DFT results

Q: What does HSE06 give for tetragonal InZrSc (space group I4mm)?
A: The computed VBM–CBM gap is 0.00 eV.

Q: What does evGW0@r²SCAN give for wurtzite BeTe (space group P6₃mc) (biaxially strained by -0.75% in the (11-20) plane)?
A: The computed VBM–CBM gap is 3.20 eV.
Experiment gives unstrained BeTe (F-43m) a band gap of 2.8 eV.

Task: estimate the evGW0@r²SCAN result for hexagonal NaGeSb (space group P6₃mc).
Answer: computed VBM–CBM gap 0.62 eV

Q: What does DD-r²SCANH give for rhombohedral Sn₃PtS₈ (space group R-3m)?
A: The computed VBM–CBM gap is 2.00 eV.

Task: estimate the rVV10 result for orthorhombic InSc₆N₇ (space group Immm).
Answer: computed VBM–CBM gap 0.39 eV

Q: What does LDA give for CoMo (space group Pm-3m) (remark: not the ground state)?
A: The computed VBM–CBM gap is 0.00 eV.

Task: estimate the HSE06 result for rhombohedral Sn₃Si₅Ge₈ (space group R3m).
Answer: computed VBM–CBM gap 0.32 eV

Task: estimate the AM05 result for Cs5AuCl4 (space group I4/mmm) (on the lattice of Cs5AuBr4).
Answer: computed VBM–CBM gap 2.90 eV